Calculated properties

When cubic Al16 Rh7 Sc6 (space group Fm-3m) is calculated with DFT (r2SCAN), the K0 is 139 GPa. We ran r2SCAN+rVV10 on a neutral missing selenium atom in monoclinic Hf1 S2 Se1 Tl2 (space group P21/m) and found that its vacancy-induced change in total magnetic moment is 0.00 Bohr magnetons.